Simulation summary

| Compound | System | Method | Remark | Gibbs free energy increase at 25 °C between the two points that define the ωB97M-V barrier [kJ/mol] |
|---|---|---|---|---|
| Si–N bond rupture upon H3PO4 attack on the silicon nitride model compound Si(NH2)3-NH2 in aqueous media | no further explicit waters, etchant at 1 mol/L, associative path | B3LYP-D4/C-PCM | this method missed its lab check; ωB97M-V's Si-N barriers are far below those from measured etch rates | 28.2 |
| Si-O hydrolysis of SiF3-OSn(OH)3(aq) by H2O (Sn silicate cluster) | 3 further explicit waters, in pure water, associative path | B3LYP-D4/C-PCM | this method missed its lab check; the metal has fewer neighbors than in many solids, so may react far more easily than its film; the metal may hold too few waters; forms with a further bridge, which can be much lower, were left out | 38.5 |
| HF attack in water on the Si-O bond of SiF-O at a corner of the otherwise H-terminated prism Si6O9, on its inter-triangle edge (cluster model of SiO2) | 3 further explicit waters, etchant at 1 mol/L, associative path | B3LYP-D4/C-PCM | this method missed its lab check | 43.9 |
| cleavage by aqueous HCl of the Ti–N bond in a TiF3-NH2 cluster modeling the oxidized surface of titanium nitride | 3 further explicit waters, etchant at 1 mol/L, its parts already together, a path on which the metal first binds the new group | B3LYP-D4/C-PCM | this method missed its lab check; the metal has fewer neighbors than in many solids, so may react far more easily than its film; the metal may hold too few waters; ωB97M-V's barriers on metals are below measured ones | 57.0 |